Task: estimate the r2SCAN+rVV10 result for 3-hexyne adsorbed on beta-Si3N4 (0001) with 6.0 OH and 6.0 NH groups per nm² (1.50 nm² surface unit cell) (remark: the slab has a lower form).
Answer: shortest distance from the molecule's C to the surface's H 2.10 Å and net Bader charge of the adsorbed molecule 0.05 e